formula & case & method & remark & Gibbs energy barrier at 25 °C (largest rise from the reactants or any minimum reached first) [kJ/mol] \\
\hline
cleavage of the Ge–O bond by HCl in water for the GeCl$_{3}$-OGeH$_{3}$ cluster model of GeO$_{2}$ & 3 extra explicit H2O, [preassociated etchant] = 1 M, associative alternative to the lowest-energy path found & r2SCAN-D4/SMD//B3LYP-D4 & this method missed its lab check & 55.2 \\